First-principles data

Calculations on gaseous AuMe2(PMe3) (name: dimethyl(trimethylphosphine)gold) with binary-encounter-Bethe (BEB) theory on G0W0 levels//ωB97X-D3(BJ) (remark: not checked against measurements) yield a total electron-impact ionization cross section at 50 eV of 27.4 Å², a total electron-impact ionization cross section at 70 eV of 28.4 Å², a total electron-impact ionization cross section at 100 eV of 27.3 Å², a total electron-impact ionization cross section at 200 eV of 21.3 Å², a total electron-impact ionization cross section at 500 eV of 12.4 Å² and a total electron-impact ionization cross section at 1000 eV of 7.48 Å².